Formula	Case	Theory	Remark	Result
Ni in place of W at the WSi2(110) (tetragonal) / TiN(111) (Ti-terminated) coincidence interface	solute coverage 1 atom per 0.71 nm², 4:9 coincidence cell, 0.2° rotation, TiN strained 1.2% and 0.4%	r2SCAN	not checked against measurements; an idealized interface, with no sites tried inside the TiN; the conductor would break within itself first	E_seg at the TiN fracture surface vs. a bulk WSi2 substitutional site (negative = bound) -0.64 eV
C in place of Si at the coincidence heterointerface of tetragonal WSi2(110) and Si-terminated zinc-blende (3C) SiC(111)	solute coverage 1 atom per 0.71 nm², 4:9 coincidence cell, 0.2° rotation, SiC strained -1.7% and -2.5%	r2SCAN	not checked against measurements; an idealized interface, with no sites tried inside the SiC; a lower, rearranged form isn't counted; includes a transfer of charge that parted faces wouldn't have	E_seg at the SiC fracture surface vs. a bulk WSi2 substitutional site (negative = bound) -2.23 eV